{"compound": "Si on Hf's site near the interface of monoclinic HfO2(001) on amorphous SiO2", "system": "site 1.3 Å inside monoclinic HfO2, counted from interface 1, coordinated to 7 O", "method": "r2SCAN", "remark": "one site in one model; involves a charge at which the stack's own anions bond to each other; the same calculation in HSE06 missed its lab check", "transition level above valence band of monoclinic HfO2 (+2/0) [eV]": 0.37}
{"compound": "free-standing (101) slab of tetragonal (P42/nmc) ZrO2 with 6 cation layers", "system": "hkl for a, b, c = 3.6, 3.6, 5.2 Å, (1×2) lateral supercell, no adsorbates, 2 Al_Zr and 1 V_O in each 91 Å² surface cell, dopants in cation layer 1", "method": "one-shot HSE06 on r2SCAN+rVV10 orbitals and geometries", "remark": "not checked against measurements", "solution energy (taking up corundum and giving off monoclinic ZrO2) [eV per Al]": 0.441}
{"compound": "a-InGaZnO (In:Ga:Zn = 1:1:2)", "system": "Ga atom (with a share of the trapped electrons; neighbours O at 1.87, 1.93 and 2.00 Å; nearest metal In at 2.74 Å; 2.22 Å from the defect) at an O vacancy holding one H (charge -1; as H on metal; the missing O was bonded to 1 In, 1 Ga and 2 Zn; nearest metals In at 2.0 Å, Zn at 2.0 Å, Zn at 2.1 Å, Ga at 2.2 Å and Zn at 3.4 Å)", "method": "r2SCAN", "remark": "a learned potential made the glass; metals trap two of the electrons, and in HSE06 such forms are almost never as stable as charge +1", "gain of s electrons in the atom's sphere (relative to the same atom without the defect)": 0.14}
{"compound": "MoSi2 deposition via MoBr4(g) + 6 SiH2I2(g) → MoSi2(s) + SiBr4(g) + 3 SiI4(g) + 6 H2(g)", "method": "ωB97M(2) with measured sublimation enthalpies and rev-vdW-DF2's formation energy of the solid", "remark": "the same calculation in ωB97M-V missed its lab check", "reaction enthalpy at 298 K [eV]": -4.58}
{"compound": "a-InGaZnO (In:Ga:Zn = 2:3:1)", "system": "Zn atom (neighbours O at 2.02, 2.06, 2.08 and 2.18 Å; H at 1.69 Å; nearest metal In at 3.21 Å; 1.69 Å from the defect) at an O vacancy holding one H (charge -1; as H on metal; the missing O was bonded to 1 In, 1 Ga and 1 Zn; nearest metals In at 1.8 Å, Zn at 2.1 Å, Ga at 2.3 Å, In at 3.2 Å and In at 3.3 Å)", "method": "LAK ΔSCF on r2SCAN geometries", "remark": "not checked against measurements; a learned potential made the glass; it may ionize in a larger cell; metals trap two of the electrons, and in HSE06 such forms are almost never as stable as charge +1; includes a lasting rearrangement of the glass; without the cell's charged background, about 0.2 eV higher per unit of positive charge", "core-level Zn 2p binding-energy shift (relative to its element's mean in the defect-free film) [eV]": -0.50}
{"compound": "formation of SiHCl2* and H* from SiH2Cl2* on the Ni/Si-terminated NiSi(111) slab with PF3 preadsorbed at a surface density of 2.6 nm⁻²", "system": "1.16 nm² surface supercell", "method": "optB88-vdW//rev-vdW-DF2", "remark": "not checked against measurements", "reaction energy (each species adsorbed separately) [eV]": -1.28}
{"compound": "(01-12)-oriented InF3 surface", "system": "ligand transfer F* + BCl3 → Cl* + BFCl2, which hands Cl to a top In atom (originally bonded to 6 F; already with 2 Cl in place of as many F), surface unit cell of 1.17 nm²", "method": "rev-vdW-DF2//r2SCAN+rVV10", "remark": "not checked against measurements", "adsorption energy before reaction (negative if bound) [eV]": -1.35}
{"compound": "the reaction SiH4* → SiH3* + H* on Si-terminated Mo3Si(110) precovered with 17.7 F per nm²", "system": "1.35 nm² cell", "method": "rev-vdW-DF2", "remark": "this method missed its lab check on clean surfaces' barriers; the barrier may be too high, as the path starts above the reactants' lowest state; the surface itself rearranges; the layer rearranges into a higher form than its reference, and a lower one may exist", "energy of the transition state relative to the gas-phase reactant [eV]": 2.09}
{"compound": "IrO2", "space_group": "P42/mnm", "system": "Co migration by the vacancy mechanism, on Ir's site, paired with a vacancy of Ir", "method": "HSE06 on r2SCAN geometries", "remark": "a hybrid on so coarse a k-mesh is unreliable in a metal", "magnetic moment of Co (at the transition state) [μB]": 3.09}
{"compound": "amorphous In-Ga-Zn oxide (In:Ga:Zn = 1:4:1)", "system": "O atom (bonded to 3 Ga; 3.06 Å from the defect) at interstitial H (charge -1; as a hydroxyl; nearest metals Ga at 2.4 Å, Ga at 2.4 Å, Ga at 2.5 Å, In at 2.6 Å and Ga at 2.8 Å)", "method": "r2SCAN", "remark": "such values missed their lab check; a learned potential made the glass; metals trap two of the electrons, and in HSE06 such forms are almost never as stable as charge +1; includes a lasting rearrangement of the glass", "quadrupole coupling C_Q of ¹⁷O [MHz]": 6.16, "field-gradient asymmetry η": 0.45}
{"compound": "GaN(0001) with 0.75 ML F (relative to top-layer Ga)", "system": "ligand transfer F* + SiCl2(CH3)2 → Cl* + SiFCl(CH3)2, which hands Cl to a top Ga atom (originally bonded to 3 N and 3 F), surface unit cell of 1.40 nm²", "method": "RPBE//r2SCAN+rVV10", "remark": "not checked against measurements; the polar slab has an unscreened field", "reaction energy (from the separated reactants to the separated products, in the surface's lowest form found) [eV]": -0.72}
{"compound": "wurtzite AlN", "space_group": "P63mc", "system": "C on N's site next to O on N's site, charge -1, spin 1/2, about Cs symmetry", "method": "DD-PBE0 on HSE06 geometries", "remark": "this charge is never the stable one", "net spin on all the Al atoms [electrons]": 0.60, "net spin on all the C atoms [electrons]": 0.00, "net spin on all the N atoms [electrons]": 0.29, "net spin on all the O atoms [electrons]": 0.10}
{"compound": "regular Si atom (as a self-trapping site) near the interface of SiO2 on Si(110)", "system": "within a-SiO2, 4.4 Å beyond interface 1, first shell of 4 O", "method": "HSE06", "remark": "one site in one model; shallow levels aren't counted", "stable charge across the gap of Si [e]": 0.00}
{"compound": "trigonal Ni2Al3", "space_group": "P-3m1, no. 164", "system": "random substitution of nickel by fluorine, Ni-site fraction 15%, overall site fraction 6.0/100, no phonons, direction-averaged", "method": "PBEsol + Kubo-Greenwood", "remark": "many defects may have changed form on relaxing", "residual resistivity [μΩ cm]": 114, "residual resistivity per defect concentration [μΩ cm per % of sites]": 19}
{"compound": "orthorhombic Hf0.5Zr0.5O2 between TiN(111) electrodes", "system": "added Al atom (bonded to 3 O at 1.83 to 1.92 Å and 1 Ti at 2.88 Å; 2.8 Å into the orthorhombic Hf0.5Zr0.5O2 from the electrode's outer plane that the polarization points towards) at Al on Zr's site (2.8 Å into the orthorhombic Hf0.5Zr0.5O2 from the electrode's outer plane that the polarization points towards) in a stack", "method": "r2SCAN ΔSCF", "remark": "atoms' shifts narrowly missed their lab check; one small model of the interface; the stack's own moments are left out; the oxide's binding energies are probably too high", "core-level Al 2p binding energy (from the Fermi level, calibrated to one measured line) [eV]": 74.48}
{"compound": "wurtzite GaN with 12.5% Mg and 4.17% Mo on the cation sublattice", "system": "no applied stress, one quasirandom Ga40Mg6Mo2N48 supercell, single-domain homogeneous reversal by way of the h-BN-type structure", "method": "HSE06 on r2SCAN+rVV10 geometries", "calculated band gap (at the transition state) [eV]": 1.76}
{"compound": "single Pt atom adsorbed on Ru(0001) at a biaxial strain of −1.5%", "method": "r2SCAN+rVV10", "distance to the nearest Ru atom (at its lowest site) [Å]": 2.53, "height above the clean surface's outermost atom (at its lowest site) [Å]": 1.99, "Bader charge (at its lowest site) [e]": -0.38, "magnitude of its Hirshfeld spin moment (at its lowest site) [μB]": 0.00, "energy in the hcp hollow less that in the fcc hollow [eV]": -0.150}
{"compound": "clean hexagonal La2O3(0001)", "system": "O atom (bonded to H and C, and to 2 La of the surface) of intact adsorbed HCOOH, adsorbate coverage of 0.83 per nm²", "method": "HSE06 ΔSCF on r2SCAN+rVV10 geometries", "remark": "not checked against measurements; at best metastable, as a reacted form is lower; a bond of the surface opens; a little less sure, as it converged slowly", "core-level O 1s binding-energy shift (relative to O bonded to H and C in gaseous HCOOH) [eV]": -3.74}
{"compound": "amorphous In-Ga-Zn oxide (In:Ga:Zn = 4:1:1)", "system": "O atom (bonded to 2 In and 1 Ga; 2.85 Å from the defect) at an O vacancy holding one H (charge +1; as H on metal; the missing O was bonded to 3 In; nearest metals In at 2.1 Å, In at 2.2 Å, In at 2.9 Å, In at 3.7 Å and In at 3.7 Å)", "method": "LAK on r2SCAN geometries", "remark": "such values missed their lab check; a learned potential made the glass", "quadrupole coupling C_Q of ¹⁷O [MHz]": 4.94}
{"compound": "bond scission in SiF2I* yielding SiF2* + I* on Si-terminated HfSi(210) (axes chosen so that b < c < a)", "method": "optB88-vdW//rev-vdW-DF2", "remark": "not checked against measurements", "reaction energy (each species adsorbed separately) [eV]": 0.02}
{"compound": "the aqueous cleavage of the Sc-O bond of Sc(OH)2(H2O)-OSi(OH)3 (a cluster model of a silicate of Sc) by H2O2 (keeping its O-O bond)", "system": "3 further explicit waters, etchant at 1 mol/L, a path on which the metal first binds the new group", "method": "ωB97M-V/SMD//B3LYP-D4", "remark": "this method missed its lab check; includes the metal's uptake of water; the metal may hold too few waters; forms with a further bridge, which can be much lower, were left out", "Gibbs energy of the third intermediate relative to the separated reactants (with the bond whole and a new group other than water on the metal, 25 °C) [kJ/mol]": -25.0, "Gibbs energy of the fourth transition state relative to the separated reactants (Sc-O breaks, 25 °C) [kJ/mol]": -11.5, "Gibbs energy of the product complex relative to the separated reactants (25 °C) [kJ/mol]": -39.0}
{"compound": "cubic Y2O3", "space_group": "Ia-3", "system": "N on O's site, net spin 2 μB at charge +3 and 1 μB at charge +2", "method": "HSE06 + one-dimensional multiphonon theory", "remark": "it has rearranged away from the named sites; one charge is never the lowest (negative U); the host also self-traps holes; the repulsion is overstated; such values missed their lab check badly, and real capture can be far faster", "direct multiphonon capture cross-section at 300 K (hole capture at charge +2) [cm²]": 2.9e-22, "direct multiphonon capture cross-section at 150 K (hole capture at charge +2) [cm²]": 3.7e-24, "direct multiphonon capture cross-section at 450 K (hole capture at charge +2) [cm²]": 2.1e-21, "direct multiphonon capture coefficient at 300 K (hole capture at charge +2) [cm³/s]": 2e-15, "activation energy of the capture cross-section near 300 K (hole capture at charge +2) [eV]": 0.14}
{"compound": "amorphous Ga-Zn-O with Ga:Zn = 1:1", "system": "O atom (neighbours Ga at 1.83 Å (which has 4 O), Zn at 1.88 Å (3 O), Zn at 1.95 Å (4 O)), non-defective cell, melt-quench realization 3", "method": "r2SCAN", "remark": "not checked against measurements; a learned potential made the glass", "initial-state O 1s binding-energy shift (relative to its element's mean in the defect-free film) [eV]": -0.09}
{"compound": "fluorinated α-Al2O3(0001) with 10.2 F/nm²", "system": "reaction Al(CH3CN)* + CH3CN(g) → Al(CH3CN)2* at a top Al atom (originally bonded to 3 F and 3 O), on a reconstructed surface, cell area 1.37 nm²", "method": "RPBE//r2SCAN+rVV10", "remark": "not checked against measurements; a state may be metastable; the surface has many rebuilt forms, and lower ones may exist", "reaction energy of the ligand's uptake [eV]": -0.19}